* HfF4(100) plus one HfF4 unit, reaction HfH4* → HfH4(g) at the added Hf atom (originally bonded to 6 F), 1.52 nm² cell: ωB97M-V//r²SCAN+rVV10 (remark: not checked against measurements) desorption energy of the volatile etch product 3.71 eV
* fluorinated m-ZrO2(-111) with 18.0 F/nm², reaction Zr(CH3COO)3* + F* → Zr vacancy + ZrF(CH3COO)3(g) at a top Zr atom (originally bonded to 6 F; already out on the surface, 6.4 Å from its lattice site), in a rebuilt form of the surface, 1.33 nm² cell: HSE06-D3(BJ)//r²SCAN+rVV10 (remark: not checked against measurements; includes a rearrangement of the surface; the surface has many rebuilt forms, and lower ones may exist; the surface is metastable, as it has a lower form) desorption energy of the volatile etch product 4.34 eV
* (01-12) face of α-AlF3 after addition of one AlF3 formula unit, reaction Al(PEt3)2* + 3 F* → AlF3(PEt3)2(g) at the added Al atom (originally bonded to 5 F), 1.92 nm² cell: ωB97M-V//r²SCAN+rVV10 (remark: not checked against measurements; a state may be metastable) desorption energy of the volatile etch product 3.74 eV
* LaCl3(10-10), reaction La(NH2)3* → La vacancy + La(NH2)3(g) at a top La atom (originally bonded to 8 Cl), 1.96 nm² cell: rev-vdW-DF2//r²SCAN+rVV10 (remark: not checked against measurements; a state may be metastable) desorption energy of the volatile etch product 4.67 eV
* SnF4 surface with (001) orientation, reaction SnBr* + 3 F* → Sn vacancy + SnF3Br(g) at a top Sn atom (originally bonded to 6 F), 1.65 nm² cell: ωB97M-V//r²SCAN+rVV10 (remark: not checked against measurements) desorption energy of the volatile etch product 4.22 eV
* fluorinated α-Al2O3(0001), with 10.2 F per nm², reaction Al(NH2)2* + F* → Al vacancy + AlF(NH2)2(g) at a top Al atom (originally bonded to 3 F and 3 O), in a rebuilt form of the surface, 1.37 nm² cell: HSE06-D3(BJ)//r²SCAN+rVV10 (remark: not checked against measurements; the surface has many rebuilt forms, and lower ones may exist) desorption energy of the volatile etch product 6.37 eV
* MnCl2 surface with (10-14) orientation, reaction Mn(OCH3)* + Cl* → Mn vacancy + MnCl(OCH3)(g) at a top Mn atom (originally bonded to 5 Cl), 1.58 nm² cell: ωB97M-V//r²SCAN+rVV10 (remark: not checked against measurements) desorption energy of the volatile etch product 3.53 eV
* CdF2(111), reaction Cd(CO)2* + 2 F* → Cd vacancy + CdF2(CO)2(g) at a top Cd atom (originally bonded to 7 F), 1.50 nm² cell: rev-vdW-DF2//r²SCAN+rVV10 (remark: not checked against measurements; a state may be metastable) desorption energy of the volatile etch product 2.04 eV
* ZrF4 in amorphous form, reaction Zr(NH3)* + 4 F* → Zr vacancy + ZrF4(NH3)(g) at a top Zr atom (originally bonded to 6 F), 1.39 nm² cell: ωB97M-V//r²SCAN+rVV10 (remark: not checked against measurements; one site of one small amorphous model) desorption energy of the volatile etch product 3.38 eV